Computed values

Task: estimate the HSE06-D3(BJ)//r2SCAN+rVV10 result for the reaction Cu* + Cl* + 2 CNCH3(g) → Cu vacancy + CuCl(CNCH3)2(g) at a top Cu atom (originally bonded to 3 Cl) on CuCl (110) surface (1.60 nm² cell) (remark: not checked against measurements; the whole slab distorted, so it may not be the real surface).
Answer: overall reaction energy per atom removed 0.07 eV

Task: estimate the rev-vdW-DF2//r2SCAN+rVV10 result for the reaction Y* + 3 HCl(g) + THF(g) → Y vacancy holding 3 H + YCl3(THF)(g) at a top Y atom (originally bonded to 5 O) on clean Y$_{2}$O$_{3}$(111), bixbyite (D5_3) structure (1.94 nm² cell) (remark: not checked against measurements).
Answer: overall reaction energy per atom removed -1.58 eV

Q: What does RPBE//r2SCAN+rVV10 give for the etch reaction 1/2 La2O3(s) + 3 HCl(g) + TMEDA(g) → LaCl3(TMEDA)(g) + 1.5 H2O(g) (TMEDA = tetramethylethylenediamine) of La$_{2}$O$_{3}$ (bulk) (P-3m1) (remark: only r2SCAN+rVV10 has a lab check's verdict)?
A: The overall reaction energy per atom removed is -1.93 eV.

Q: What does HSE06-D3(BJ)//r2SCAN+rVV10 give for the etch reaction MnCl2(s) + 2 HI(g) → MnI2(g) + 2 HCl(g) of MnCl$_{2}$ (bulk) (R-3m) (remark: only r2SCAN+rVV10 has a lab check's verdict)?
A: The overall reaction energy per atom removed is 2.09 eV.